Relaxed structures from a DFT study of a Ge vacancy near the interface of Al2O3 on Ge(001)

They can include metastable forms and reference structures, such as a clean host or a free molecule. Learned potentials proposed many of the starting structures, and made any amorphous part.

A periodic cell (Al52Ge95H4O90, charge -1, net moment 1 μB), relaxed in HSE06:
241
Lattice="11.3521 0 0 0 11.3521 0 0.9681 0.4424 29.8057" pbc="T T T"
O 8.532 8.742 0.069
Ge 5.022 10.562 0.442
Ge 2.06 1.956 0.516
Ge 4.391 4.233 0.481
Ge 7.465 1.425 0.677
Ge 10.609 4.885 0.748
Ge 1.085 6.552 0.813
Ge 7.474 7.449 0.825
Ge 9.879 9.709 0.865
Ge 3.354 0.318 1.89
Ge 5.975 2.94 1.914
Ge 0.317 3.039 1.925
Ge 3.088 5.748 1.956
Ge 5.855 8.802 1.989
Ge 8.858 5.862 2.103
Ge 0.248 8.483 2.069
Ge 8.784 0.078 2.173
Ge 1.767 10.127 3.219
Ge 4.488 7.258 3.332
Ge 10.299 1.559 3.381
Ge 7.349 4.411 3.364
Ge 4.641 1.598 3.497
Ge 1.778 4.313 3.465
Ge 7.359 10.012 3.54
Ge 10.203 7.239 3.621
Ge 0.376 0.14 4.772
Ge 8.819 2.982 4.773
Ge 5.953 5.858 4.777
Ge 3.106 8.69 4.756
Ge 5.998 0.137 4.904
Ge 3.179 2.954 4.907
Ge 0.335 5.755 4.866
Ge 8.795 8.66 4.974
Ge 10.238 4.365 6.249
Ge 1.727 7.25 6.228
Ge 4.542 10.055 6.243
Ge 1.751 1.52 6.28
Ge 7.437 1.571 6.262
Ge 4.582 4.435 6.254
Ge 7.368 7.205 6.296
Ge 10.276 10.118 6.255
Ge 8.85 0.164 7.688
Ge 0.304 2.958 7.664
Ge 6.001 2.995 7.659
Ge 3.154 5.839 7.662
Ge 8.832 5.792 7.67
Ge 0.314 8.658 7.653
Ge 5.967 8.653 7.679
Ge 3.164 11.462 7.689
Ge 4.588 1.556 9.087
Ge 10.253 1.572 9.113
Ge 1.741 4.385 9.077
Ge 7.428 4.383 9.089
Ge 4.561 7.245 9.093
Ge 10.254 7.233 9.082
Ge 1.737 10.05 9.081
Ge 7.407 10.078 9.096
Ge 0.357 0.163 10.469
Ge 3.135 2.937 10.514
Ge 8.819 2.973 10.53
Ge 6.006 5.817 10.462
Ge 11.689 5.82 10.503
Ge 8.84 8.65 10.509
Ge 3.156 8.658 10.502
Ge 5.984 11.491 10.535
Ge 4.585 4.402 11.85
Ge 10.28 4.376 11.915
Ge 1.775 7.23 11.937
Ge 7.379 7.238 11.909
Ge 4.484 10.127 11.942
Ge 10.324 10.098 11.87
Ge 1.79 1.449 11.986
Ge 7.421 1.557 11.973
Ge 11.651 2.879 13.34
Ge 5.918 2.984 13.329
Ge 8.861 5.822 13.293
Ge 3.292 5.864 13.316
Ge 5.872 8.631 13.279
Ge 0.478 8.815 13.326
Ge 8.965 11.508 13.335
Ge 2.843 11.145 13.55
Ge 7.381 10.089 14.542
Ge 4.524 1.388 14.649
Ge 1.833 4.348 14.589
Ge 10.256 7.374 14.617
Ge 7.43 4.384 14.731
Ge 4.316 7.517 14.88
Ge 10.158 1.662 14.963
Ge 11.687 5.818 15.779
Ge 6.391 0.469 15.898
Ge 6.173 6.183 15.914
Ge 8.583 8.589 16.004
Ge 3.114 2.827 16.089
Ge 7.784 2.504 16.401
Ge 0.65 0.463 16.615
O 7.455 7.276 16.653
H 10.874 5.024 16.835
O 1.347 6.897 16.867
Ge 1.899 8.891 16.885
O 1.773 1.961 17.126
H 5.956 11.422 17.297
O 6.328 3.136 17.395
O 9.104 9.47 17.404
O 3.511 9.097 17.536
O 3.568 3.601 17.647
O 5.786 5.86 17.685
O 8.655 2.317 18.042
O 6.46 9.162 18.215
O 11.628 11.199 18.196
Al 5.212 4.27 18.378
Al 6.59 7.341 18.493
Al 1.828 3.145 18.57
Al 0.873 6.707 18.552
Al 4.76 9.174 18.685
O 1.114 8.478 18.753
O 1.594 5.062 18.861
Al 7.007 2.405 18.991
O 11.391 3.032 19.004
Al 8.286 9.361 18.969
O 5.754 1.264 19.245
O 10.718 6.212 19.389
O 8.106 7.567 19.394
Al 11.561 9.894 19.385
Al 9.836 2.208 19.515
O 5.054 7.673 19.569
O 6.561 3.951 19.732
O 4.332 4.81 19.835
O 10.024 9.154 19.877
Al 11.2 4.548 20.045
O 4.446 10.378 19.952
O 7.693 10.647 20.057
O 2.482 3.012 20.229
Al 6.011 11.275 20.223
O 8.096 1.881 20.342
Al 2.671 4.922 20.329
Al 9.715 7.432 20.34
O 10.249 0.67 20.568
O 9.745 3.732 20.675
O 1.332 10.644 20.709
O 2.861 6.626 21.006
Al 5.587 4.433 21.131
Al 3.088 10.469 21.102
Al 4.484 7.488 21.233
O 1.041 4.929 21.326
Al 8.529 11.658 21.352
Al 8.384 3.118 21.597
Al 11.608 0.432 21.667
O 5.596 6.128 21.723
O 11.157 7.374 21.729
O 8.747 6.971 21.834
Al 2.718 2.392 21.874
O 3.434 0.646 22.019
Al 1.361 6.571 21.953
O 3.496 8.976 22.011
O 6.255 11.509 22.001
O 4.545 3.3 22.064
O 6.237 8.512 22.118
O 0.966 1.882 22.326
O 7.244 4.222 22.328
Al 7.034 6.972 22.291
O 8.794 1.672 22.568
O 8.494 10.336 22.682
Al 4.895 0.588 23.062
Al 10.018 7.099 23.059
Al 6.754 9.865 23.109
O 11.27 10.883 23.166
O 2.569 3.235 23.505
O 1.733 6.659 23.597
Al 4.29 3.447 23.814
Al 3.851 9.054 23.765
O 5.099 10.368 23.867
O 7.372 6.432 23.956
Al 9.754 10.244 23.971
Al 0.892 2.68 24.053
Al 7.098 4.578 24.092
O 10.377 5.781 24.226
O 9.995 8.451 24.176
O 4.823 1.816 24.309
Al 8.857 1.829 24.281
O 10.29 2.883 24.415
O 4.425 7.587 24.399
O 5.293 4.76 24.528
O 7.363 2.757 24.551
O 2.582 10.011 24.638
Al 1.042 10.907 24.575
Al 12.118 5.914 24.733
O 7.127 9.11 24.836
O 9.023 11.56 24.985
O 1.311 1.228 25.059
O 0.855 4.228 25.18
Al 9.931 4.383 25.38
Al 4.892 6.329 25.445
Al 7.627 7.46 25.375
O 11.205 10.058 25.583
O 8.153 4.697 25.654
Al 10.704 8.252 25.938
Al 5.173 1.455 26.052
O 12.01 6.983 26.134
O 6.577 11.718 26.168
Al 7.303 3.224 26.306
Al 6.414 9.965 26.27
O 9.033 7.632 26.406
Al 3.238 10.144 26.364
O 3.713 0.579 26.458
O 6.332 6.869 26.472
O 2.746 3.099 26.675
O 3.755 5.87 26.721
Al 8.392 11.662 26.719
Al 2.115 1.439 26.773
O 5.67 2.954 26.809
O 8.518 2.131 26.871
O 4.869 9.598 26.942
Al 0.894 3.831 26.957
O 10.436 4.046 27.038
O 2.749 8.505 26.959
O 1.683 10.967 27.215
Al 2.133 6.838 27.269
O 7.91 9.953 27.316
Al 11.255 10.563 27.438
O 11.92 2.162 27.484
Al 3.426 4.359 27.631
O 10.699 8.898 27.646
O 9.974 11.732 27.571
Al 10.126 2.266 27.756
O 1.747 5.095 27.855
Al 8.972 8.659 27.946
Al 6.391 6.819 28.281
Al 3.873 8.609 28.426
O 6.235 5.19 28.88
O 7.995 7.458 28.901
H 5.551 10.499 28.9
O 2.586 1.359 28.985
O 2.547 7.319 28.968
Al 2.126 11.036 28.986
O 5.243 7.791 29.051
H 10.994 5.047 29.181
O 11.766 10.777 29.289
O 9.572 2.595 29.404
O 3.943 3.775 29.362
O 3.292 9.922 29.431
O 7.304 0.745 29.68

A periodic cell (Al52Ge95H4O90, charge -4), relaxed in HSE06:
241
Lattice="11.3521 0 0 0 11.3521 0 0.9681 0.4424 29.8057" pbc="T T T"
O 8.518 8.776 0.063
Ge 2.061 1.977 0.522
Ge 4.386 4.249 0.484
Ge 5.018 10.583 0.455
Ge 7.476 1.433 0.697
Ge 10.593 4.891 0.75
Ge 1.069 6.559 0.811
Ge 7.465 7.479 0.826
Ge 9.874 9.728 0.865
Ge 3.342 0.335 1.895
Ge 0.3 3.043 1.927
Ge 5.969 2.952 1.915
Ge 3.069 5.754 1.962
Ge 5.838 8.815 2
Ge 8.838 5.874 2.099
Ge 0.234 8.491 2.066
Ge 8.775 0.078 2.197
Ge 1.749 10.136 3.221
Ge 4.467 7.266 3.342
Ge 10.287 1.564 3.396
Ge 7.33 4.424 3.369
Ge 4.632 1.611 3.503
Ge 1.756 4.317 3.474
Ge 10.185 7.246 3.622
Ge 7.342 10.014 3.56
Ge 0.361 0.142 4.781
Ge 8.797 2.985 4.781
Ge 5.928 5.864 4.786
Ge 3.077 8.693 4.765
Ge 5.974 0.142 4.92
Ge 3.156 2.954 4.918
Ge 0.309 5.758 4.879
Ge 8.774 8.656 4.99
Ge 1.699 7.254 6.247
Ge 1.724 1.519 6.297
Ge 7.416 1.575 6.28
Ge 4.552 4.442 6.265
Ge 10.211 4.36 6.262
Ge 7.337 7.206 6.314
Ge 4.509 10.058 6.253
Ge 10.257 10.119 6.265
Ge 8.83 0.159 7.704
Ge 0.278 2.954 7.685
Ge 5.967 2.999 7.67
Ge 3.117 5.835 7.684
Ge 8.798 5.781 7.68
Ge 0.283 8.657 7.676
Ge 5.93 8.661 7.691
Ge 3.128 11.454 7.708
Ge 4.552 1.556 9.096
Ge 10.233 1.56 9.14
Ge 1.704 4.383 9.112
Ge 7.388 4.381 9.109
Ge 10.218 7.213 9.093
Ge 4.517 7.255 9.109
Ge 1.702 10.049 9.115
Ge 7.382 10.072 9.11
Ge 3.097 2.918 10.539
Ge 8.781 2.962 10.539
Ge 5.962 5.831 10.475
Ge 11.654 5.82 10.538
Ge 3.097 8.635 10.543
Ge 8.809 8.633 10.512
Ge 5.968 11.503 10.533
Ge 11.663 11.488 10.523
Ge 4.55 4.401 11.86
Ge 10.22 4.367 11.932
Ge 7.355 7.22 11.936
Ge 10.3 10.006 11.904
Ge 4.446 10.151 11.924
Ge 1.747 1.456 12.038
Ge 7.39 1.555 12.002
Ge 1.642 7.287 12.009
Ge 5.869 8.686 13.249
Ge 3.164 5.815 13.272
Ge 8.924 11.446 13.297
Ge 11.542 2.844 13.363
Ge 5.929 3.042 13.362
Ge 8.782 5.771 13.35
Ge 0.534 8.959 13.517
Ge 2.897 11.188 13.597
Ge 10.224 7.366 14.549
Ge 1.699 4.341 14.593
Ge 7.33 10.121 14.595
Ge 4.566 1.459 14.674
Ge 4.404 7.371 14.748
Ge 7.48 4.262 14.879
Ge 10.433 1.216 14.953
Ge 11.582 5.831 15.835
Ge 6.514 0.653 15.913
Ge 6.232 6.124 15.905
Ge 3.006 2.824 16.042
Ge 8.585 8.575 15.975
Ge 8.466 2.266 16.114
Ge 2.48 8.69 16.131
O 7.443 7.272 16.655
Ge 1.168 11.435 16.686
H 10.77 4.971 16.833
O 1.2 6.928 16.906
O 1.797 1.978 17.175
H 6.136 11.594 17.327
O 3.54 9.191 17.447
O 9.091 9.448 17.384
O 6.184 3.33 17.54
O 3.404 3.782 17.52
O 5.65 5.98 17.644
O 8.743 2.412 17.917
Al 4.979 4.37 18.159
O 6.444 9.184 18.198
O 11.795 10.908 18.191
Al 6.568 7.383 18.466
Al 1.815 3.196 18.554
Al 0.91 6.71 18.618
Al 4.739 9.199 18.65
Al 7.004 2.482 18.853
O 1.66 5.086 18.914
O 11.421 3.051 19.024
Al 8.331 9.34 18.966
O 5.789 1.298 19.245
O 1.27 8.218 19.34
O 10.691 6.152 19.386
O 8.086 7.555 19.389
Al 11.71 9.688 19.447
Al 9.864 2.218 19.48
O 5.024 7.709 19.564
O 4.456 4.723 19.795
O 10.047 9.108 19.854
O 4.446 10.403 19.923
O 8.199 1.764 20.122
O 6.922 3.808 20.109
Al 11.185 4.541 20.086
O 7.696 10.59 20.068
O 2.529 3.012 20.217
Al 6.035 11.284 20.18
Al 9.73 7.393 20.322
Al 2.755 4.89 20.351
O 10.308 0.677 20.581
O 9.731 3.708 20.659
O 1.376 10.636 20.768
Al 5.652 4.426 21.142
O 2.992 6.509 21.139
Al 3.116 10.467 21.092
Al 4.529 7.496 21.243
Al 8.584 0.339 21.253
Al 8.163 3.2 21.329
O 1.062 4.917 21.344
Al 11.65 0.421 21.651
O 5.636 6.125 21.691
O 11.155 7.34 21.748
O 8.75 6.982 21.844
Al 2.727 2.399 21.867
Al 1.392 6.578 21.921
O 3.437 0.657 22.027
O 3.528 8.981 22.014
O 6.202 11.461 21.981
O 4.544 3.346 22.069
O 6.234 8.484 22.153
O 0.984 1.882 22.327
Al 7.054 6.938 22.31
O 8.583 1.748 22.436
O 7.294 4.298 22.455
O 8.497 10.375 22.654
Al 4.889 0.589 23.059
Al 10.021 7.108 23.061
Al 6.754 9.896 23.056
O 11.264 10.905 23.172
O 2.573 3.24 23.513
O 1.7 6.696 23.594
Al 4.294 3.476 23.809
Al 3.86 9.068 23.762
Al 9.732 10.275 23.942
O 5.101 10.383 23.898
Al 0.885 2.686 24.025
O 7.358 6.466 24.006
Al 8.804 1.869 24.126
Al 7.11 4.599 24.155
O 9.988 8.477 24.177
O 4.827 1.839 24.296
O 10.353 5.802 24.258
O 10.265 2.879 24.367
O 4.411 7.613 24.439
O 7.353 2.753 24.624
O 5.285 4.778 24.566
O 2.58 10.027 24.637
Al 1.037 10.92 24.564
Al 12.099 5.93 24.722
O 7.141 9.157 24.832
O 9.017 11.632 24.939
O 1.3 1.242 25.061
O 0.831 4.234 25.167
Al 9.924 4.367 25.362
Al 7.623 7.516 25.383
Al 4.902 6.35 25.458
O 11.217 10.071 25.591
O 8.156 4.699 25.706
Al 10.7 8.273 25.932
Al 5.171 1.489 26.035
O 12.007 6.997 26.137
O 6.572 0.403 26.161
Al 6.409 10.007 26.25
O 3.714 0.601 26.444
Al 7.301 3.225 26.356
O 9.029 7.669 26.416
Al 3.245 10.161 26.354
O 6.333 6.91 26.489
O 2.741 3.112 26.658
O 3.765 5.89 26.739
Al 8.397 11.712 26.683
Al 2.114 1.451 26.757
O 5.644 2.982 26.829
Al 0.893 3.835 26.943
O 8.467 2.146 27.02
O 10.434 4.025 27.026
O 2.754 8.522 26.959
O 4.874 9.627 26.951
O 1.694 10.983 27.221
Al 2.133 6.85 27.262
O 7.913 9.998 27.301
Al 11.266 10.577 27.425
O 11.935 2.173 27.503
O 9.993 11.752 27.526
Al 3.432 4.364 27.617
O 10.701 8.918 27.651
Al 10.131 2.27 27.778
O 1.746 5.103 27.838
Al 8.967 8.703 27.943
Al 6.386 6.848 28.289
Al 3.864 8.627 28.427
O 6.248 5.22 28.898
O 7.984 7.5 28.899
H 5.552 10.523 28.91
O 2.604 1.374 28.991
O 2.529 7.335 28.964
Al 2.125 11.059 28.991
O 5.227 7.806 29.062
H 10.993 5.059 29.176
O 11.76 10.806 29.288
O 3.94 3.798 29.353
O 3.282 9.934 29.436
O 9.64 2.571 29.457
O 7.312 0.754 29.701

A periodic cell (Al104Ge191H8O180), relaxed in HSE06:
483
Lattice="11.3521 11.3521 0 -11.3521 11.3521 0 0.9681 0.4424 29.8057" pbc="T T T"
O 8.543 8.734 0.08
O -2.825 8.751 0.083
Ge -6.345 10.562 0.423
Ge 5.008 10.565 0.425
Ge -9.294 13.306 0.521
Ge 2.053 13.308 0.526
Ge -6.967 15.587 0.486
Ge 4.381 15.59 0.485
Ge -0.759 4.886 0.729
Ge -3.89 12.782 0.67
Ge 7.465 12.783 0.669
Ge -0.761 16.233 0.735
Ge 1.075 6.557 0.806
Ge -3.886 7.459 0.822
Ge 1.071 17.907 0.805
Ge -3.88 18.801 0.817
Ge -1.478 9.715 0.864
Ge -1.469 21.059 0.862
Ge 0.304 3.049 1.919
Ge -8.01 11.652 1.892
Ge 3.339 11.656 1.895
Ge -5.38 14.295 1.919
Ge 5.971 14.298 1.915
Ge 0.3 14.399 1.929
Ge 3.073 5.755 1.956
Ge -5.518 8.81 1.98
Ge 5.838 8.804 1.972
Ge 3.07 17.112 1.956
Ge -2.507 5.86 2.094
Ge 0.245 8.489 2.069
Ge -2.507 17.205 2.099
Ge 0.251 19.836 2.075
Ge -2.578 11.434 2.173
Ge 8.779 11.43 2.165
Ge -9.589 10.126 3.223
Ge 1.752 10.131 3.222
Ge -6.89 7.276 3.327
Ge 4.467 7.269 3.324
Ge -1.066 1.565 3.37
Ge -4.021 4.424 3.358
Ge -1.072 12.917 3.383
Ge -4.019 15.768 3.366
Ge 1.756 4.324 3.463
Ge -4.021 10.028 3.533
Ge 7.336 10.025 3.524
Ge -6.726 12.953 3.488
Ge 4.625 12.958 3.487
Ge 1.754 15.681 3.465
Ge -1.172 7.246 3.611
Ge -1.17 18.593 3.612
Ge -2.55 2.994 4.763
Ge -5.423 5.877 4.77
Ge 5.933 5.867 4.775
Ge -8.262 8.7 4.779
Ge 3.083 8.695 4.761
Ge -10.986 11.497 4.763
Ge 0.357 11.498 4.779
Ge -2.555 14.34 4.783
Ge 0.308 5.763 4.864
Ge -5.375 11.503 4.911
Ge 5.981 11.503 4.898
Ge -8.192 14.309 4.899
Ge 3.158 14.317 4.899
Ge 0.305 17.114 4.874
Ge -2.589 8.67 4.963
Ge -2.583 20.021 4.958
Ge -1.143 4.377 6.246
Ge 1.694 7.255 6.227
Ge -1.105 10.12 6.248
Ge 4.52 10.071 6.229
Ge 7.422 12.938 6.25
Ge -6.797 15.793 6.245
Ge 4.555 15.803 6.24
Ge 1.693 18.608 6.234
Ge -1.092 21.472 6.23
Ge -4.018 7.224 6.294
Ge -6.826 10.078 6.261
Ge -9.622 12.883 6.274
Ge -3.939 12.932 6.273
Ge 1.732 12.89 6.278
Ge -1.144 15.725 6.261
Ge -4.01 18.574 6.289
Ge 5.984 14.375 7.641
Ge 0.283 2.967 7.657
Ge -2.559 5.805 7.666
Ge 3.128 5.847 7.657
Ge -5.411 8.671 7.702
Ge 0.27 8.657 7.659
Ge 5.936 8.673 7.672
Ge -8.225 11.473 7.708
Ge -2.521 11.519 7.695
Ge 3.143 11.474 7.684
Ge 8.856 11.53 7.66
Ge 0.279 14.317 7.679
Ge -5.387 14.358 7.668
Ge -2.557 17.158 7.676
Ge 3.121 17.197 7.663
Ge 0.278 20.02 7.661
Ge 7.409 10.099 9.043
Ge -1.109 1.578 9.106
Ge -3.952 4.396 9.092
Ge 1.697 4.412 9.066
Ge -1.157 7.238 9.092
Ge 4.525 7.263 9.084
Ge -3.95 10.087 9.117
Ge 1.707 10.057 9.06
Ge -6.821 12.947 9.105
Ge -1.118 12.92 9.127
Ge 4.577 12.933 9.055
Ge -3.973 15.757 9.094
Ge 1.701 15.757 9.091
Ge -1.147 18.598 9.094
Ge 4.511 18.609 9.094
Ge 1.697 21.408 9.097
Ge 5.96 17.191 10.45
Ge 3.078 2.995 10.54
Ge 0.278 5.819 10.501
Ge 5.957 5.846 10.474
Ge 3.098 8.66 10.494
Ge 8.791 8.682 10.509
Ge -5.405 11.511 10.515
Ge 0.323 11.476 10.487
Ge 11.674 11.51 10.494
Ge 6.056 11.569 10.466
Ge -2.566 14.338 10.516
Ge 3.12 14.299 10.497
Ge 8.821 14.343 10.517
Ge 0.294 17.196 10.528
Ge 3.073 19.978 10.53
Ge -2.54 8.654 10.569
Ge 4.576 10.138 11.758
Ge 4.56 15.753 11.83
Ge -1.099 4.37 11.938
Ge 4.5 4.495 11.887
Ge -4.038 7.228 11.933
Ge 1.664 7.261 11.925
Ge 7.343 7.252 11.915
Ge -6.873 10.083 11.885
Ge -1.045 10.093 11.946
Ge 10.236 10.128 11.876
Ge -4.004 12.961 11.943
Ge -1.138 15.744 11.918
Ge 1.672 1.55 11.997
Ge 1.722 12.843 11.953
Ge 7.465 12.935 11.986
Ge 1.682 18.593 12.027
Ge 5.88 8.731 13.231
Ge -2.555 5.81 13.279
Ge -5.517 8.662 13.31
Ge 3.228 11.424 13.328
Ge -2.505 11.509 13.297
Ge 0.231 14.235 13.347
Ge -5.483 14.418 13.298
Ge 5.986 14.432 13.292
Ge 3.145 17.052 13.321
Ge -2.551 17.186 13.317
Ge 3.113 5.903 13.351
Ge 0.358 8.697 13.448
Ge -8.25 11.441 13.396
Ge 8.984 11.553 13.404
Ge 0.244 20.123 13.375
Ge 0.231 2.922 13.46
Ge 7.379 10.128 14.542
Ge -4.027 10.102 14.599
Ge 1.718 4.416 14.714
Ge -1.207 7.274 14.678
Ge 4.191 7.687 14.71
Ge 4.736 12.838 14.656
Ge -6.77 12.879 14.724
Ge 1.784 15.539 14.734
Ge -4.045 15.816 14.735
Ge -1.187 18.667 14.722
Ge 2.263 9.686 14.817
Ge -1.444 13.135 14.826
Ge 7.491 15.697 14.786
Ge 4.457 18.531 14.763
Ge 1.62 21.505 14.933
Ge 10.144 13.026 15.135
Ge 0.397 17.2 15.841
Ge -4.97 11.847 15.949
Ge 0.119 5.749 15.96
Ge -5.084 6.063 16.002
Ge 6.013 6.3 15.971
Ge -2.794 8.594 16.029
Ge 8.504 8.619 16.036
Ge 6.498 11.851 15.964
Ge 3.046 2.848 16.106
Ge 3.185 13.952 16.162
Ge 2.761 19.694 16.154
Ge 7.945 13.835 16.403
Ge -3.58 13.893 16.393
Ge 0.56 0.46 16.581
O 7.32 7.36 16.644
O -3.927 7.289 16.668
H -0.758 4.776 16.781
O 1.498 18.375 16.813
O 0.928 6.926 16.968
H -0.354 16.561 17.023
O 1.752 1.915 17.102
Ge 2.084 10.811 17.107
O 2.159 12.805 17.229
H 5.964 11.514 17.34
O -2.268 9.506 17.383
O 9.03 9.535 17.39
H -5.428 11.55 17.367
O -5.029 14.517 17.366
O 6.386 14.484 17.391
O -7.776 9.105 17.457
O 3.569 10.057 17.613
O 3.569 3.547 17.651
O 5.694 5.917 17.709
O 3.564 14.848 17.659
O 5.796 17.19 17.729
O -2.68 13.698 17.993
O 0.741 10.54 18.129
O 8.702 13.655 18.083
O 0.328 22.356 18.084
O -4.897 9.17 18.226
O 6.408 9.248 18.236
Al -6.142 15.618 18.382
Al 5.271 15.568 18.416
Al -4.761 7.369 18.548
Al 1.824 3.119 18.616
Al 6.482 7.449 18.558
Al 1.938 14.297 18.601
Al 0.988 18.102 18.583
Al 0.888 6.636 18.66
Al -6.591 9.164 18.688
Al 4.722 9.409 18.728
O 1.643 16.411 18.834
O 1.639 4.99 18.876
O 0.137 14.307 18.892
Al -2.939 9.339 19.006
Al 8.323 9.382 19.013
Al 7.051 13.735 18.996
Al -4.312 13.752 18.98
O 0.053 2.975 19.05
O 1.253 19.682 19.148
O -5.516 12.55 19.166
O 5.8 12.581 19.218
O -0.609 17.544 19.302
O -0.691 6.085 19.4
O -3.225 7.563 19.399
O -3.294 18.947 19.38
Al 0.329 21.126 19.374
O 4.888 7.801 19.502
O 1.361 8.036 19.535
Al -1.456 13.54 19.468
O -6.313 7.662 19.568
Al 0.475 9.527 19.55
Al 9.853 13.531 19.582
O -4.773 15.292 19.694
O 4.346 4.771 19.825
O -1.238 9.061 19.834
O 6.589 15.269 19.754
O 4.355 16.097 19.83
O -1.303 20.484 19.811
O -6.901 10.381 19.926
Al -0.066 15.895 19.928
Al -0.156 4.504 20.097
O 4.51 10.438 20.138
O -3.59 10.625 20.051
O 7.717 10.642 20.115
Al -5.292 11.226 20.189
O 2.507 2.969 20.257
Al 6.062 11.323 20.312
O -3.209 13.233 20.305
O 2.518 14.301 20.257
Al 2.696 16.243 20.322
Al -1.581 18.761 20.299
Al 2.699 4.881 20.385
Al -1.601 7.348 20.359
O 8.094 13.208 20.38
O -1.054 12.029 20.518
O 10.256 12.009 20.592
O -1.526 15.057 20.57
O -1.592 3.676 20.736
O 1.358 22.031 20.694
O 1.387 10.615 20.804
Al -8.255 10.457 21.089
Al -5.724 15.787 21.109
O 2.931 17.904 21.056
O 3.004 6.474 21.197
Al 4.487 7.489 21.224
Al 3.12 10.462 21.226
Al 5.607 15.755 21.158
Al 4.496 18.821 21.25
O 1.052 4.95 21.328
Al -2.775 11.66 21.33
O 1.062 16.262 21.275
Al 8.564 11.643 21.403
Al -2.884 14.48 21.549
O 5.704 6.16 21.586
Al 8.385 14.44 21.641
O -0.243 7.34 21.737
Al 0.273 11.77 21.659
Al 11.629 11.771 21.667
O 5.621 17.46 21.707
O -0.179 18.698 21.698
O -2.617 6.929 21.846
O -2.567 18.329 21.795
Al 2.725 2.352 21.893
Al 1.38 6.643 21.892
Al 2.731 13.723 21.925
Al 1.383 17.911 21.915
O -7.839 8.968 22.001
O -5.08 11.494 21.963
O -7.898 11.981 22.019
O -5.108 8.496 22.114
O 6.26 8.531 22.117
O 3.499 8.933 22.058
O 6.302 11.555 22.081
O 3.448 12 22.121
O 4.548 14.643 22.096
O -6.748 14.655 22.056
O 0.973 1.873 22.342
Al -4.314 6.954 22.305
Al 7.084 7.002 22.253
O 0.973 13.222 22.338
O -4.035 15.571 22.288
O 7.234 15.544 22.354
O -2.495 13.032 22.531
O 8.821 13.007 22.608
O -2.843 10.34 22.67
O 8.519 10.316 22.711
Al -6.427 11.933 23.041
Al -1.306 18.445 23.036
Al -1.342 7.075 23.076
Al -4.579 9.854 23.096
Al 6.774 9.862 23.14
Al 4.922 11.941 23.134
O -0.086 10.879 23.167
O -0.062 22.22 23.167
O 2.605 3.219 23.501
O 2.568 14.584 23.535
O 1.636 6.77 23.574
O 1.723 18.007 23.57
Al 3.859 9.021 23.799
Al -7.484 9.054 23.755
Al -7.024 14.791 23.796
Al 4.288 14.798 23.847
O 5.112 10.348 23.898
O -6.227 10.364 23.854
O -3.955 17.79 23.923
O -3.991 6.417 23.975
Al -1.594 10.231 23.969
Al 9.782 10.232 23.991
Al 0.912 2.686 24.057
Al 0.889 14.021 24.061
Al -4.212 15.93 24.051
Al 7.097 15.917 24.117
O -1.372 8.439 24.187
Al -2.473 13.174 24.249
O -0.965 17.124 24.213
O -1.327 19.787 24.172
O -0.992 5.77 24.259
O -6.505 13.156 24.295
Al 8.876 13.175 24.32
O -1.049 2.885 24.449
O 4.443 7.561 24.426
O 4.832 13.18 24.365
O -1.044 14.226 24.413
O 4.43 18.94 24.401
O -3.964 14.102 24.519
O -6.019 16.106 24.505
O -8.75 10.008 24.637
Al 1.047 10.894 24.569
O 7.375 14.101 24.578
O 5.294 16.108 24.555
Al 1.061 22.254 24.568
Al 0.764 5.925 24.714
O 2.592 10.005 24.654
Al 0.775 17.261 24.717
O -4.212 9.103 24.831
O 7.142 9.098 24.854
O 9.039 11.547 25.009
O -2.322 11.561 24.973
O 1.325 1.223 25.057
O 1.314 12.567 25.066
O 0.898 4.239 25.169
O 0.853 15.58 25.191
Al -1.432 4.388 25.401
Al 7.645 7.44 25.363
Al -3.717 7.455 25.38
Al -1.401 15.733 25.373
Al 4.92 6.298 25.451
Al 4.899 17.686 25.451
O -0.14 10.046 25.584
O -3.181 16.046 25.627
O -0.131 21.405 25.582
O -3.207 4.696 25.687
Al -0.64 8.237 25.94
Al -0.63 19.59 25.93
Al -6.172 12.805 26.04
O 0.665 6.968 26.147
Al 5.179 12.807 26.099
O 0.676 18.326 26.127
O -4.769 11.716 26.161
O 6.583 11.713 26.196
Al -4.931 9.963 26.258
Al 6.42 9.957 26.279
Al -4.04 14.573 26.272
Al 7.309 14.569 26.332
O -2.315 7.619 26.417
Al -8.1 10.14 26.36
Al 3.241 10.141 26.375
O -2.303 18.971 26.399
O 6.358 6.848 26.474
O -5.02 6.883 26.483
O -7.629 11.927 26.459
O 3.717 11.926 26.491
O 2.76 3.088 26.677
O 3.779 5.857 26.73
Al -2.955 11.666 26.703
Al 8.403 11.652 26.735
O 2.753 14.445 26.681
O 3.761 17.224 26.731
Al -9.23 12.785 26.757
Al 2.111 12.786 26.766
O -5.673 14.31 26.786
Al 0.913 3.832 26.945
O -2.837 13.485 26.873
O 8.533 13.476 26.882
O 5.682 14.302 26.859
O -0.895 4.05 27.047
O 2.759 8.499 26.969
O -6.47 9.599 26.953
O 4.876 9.595 26.963
Al 0.896 15.185 26.964
O -0.915 15.396 27.042
O 2.76 19.858 26.966
O -9.659 10.963 27.219
O 1.682 10.962 27.226
Al 2.146 6.827 27.266
O 7.916 9.943 27.331
O -3.438 9.955 27.311
Al 2.143 18.187 27.266
Al -0.099 10.559 27.429
Al -0.088 21.907 27.431
O 0.581 2.16 27.477
O 0.572 13.514 27.489
Al 3.442 4.346 27.629
O -1.376 11.733 27.565
O 9.985 11.725 27.59
Al 3.432 15.706 27.632
O -0.644 20.242 27.644
O -0.654 8.896 27.653
Al -1.226 13.618 27.748
Al 10.144 13.615 27.755
O 1.767 5.084 27.867
Al 8.982 8.643 27.928
Al -2.382 8.658 27.933
O 1.755 16.443 27.87
Al -4.968 6.829 28.287
Al 6.396 6.814 28.28
Al 3.885 8.609 28.43
Al 3.878 19.966 28.432
O -3.362 7.469 28.907
H -5.807 10.514 28.873
H 5.534 10.523 28.876
O -5.117 16.543 28.896
O 6.228 16.553 28.894
O -3.347 18.803 28.901
O 2.557 7.313 28.973
Al -9.218 11.033 28.984
Al 2.125 11.031 28.989
O -8.767 12.709 29.002
O 2.577 12.708 29.01
O 2.541 18.678 28.971
O -6.112 7.794 29.076
O 5.256 7.792 29.063
H -0.376 5.043 29.164
H -0.383 16.386 29.173
O 0.409 10.78 29.296
O 0.423 22.118 29.294
O 3.954 3.762 29.374
O 3.292 9.916 29.447
O -1.778 13.945 29.405
O 9.579 13.95 29.406
O 3.941 15.123 29.378
O -8.052 9.923 29.451
O -4.067 12.108 29.692
O 7.288 12.109 29.688
